DFT results

Rb2NaAgTiSe4 (C222) was studied in HSE06 hybrid DFT (remark: doubtful: it includes the strain energy of another functional's geometry), where its alloy formation enthalpy from the C222 parent compounds Rb2Ag2TiSe4 and Rb2Na2TiSe4 equals -7.665 meV atom⁻¹.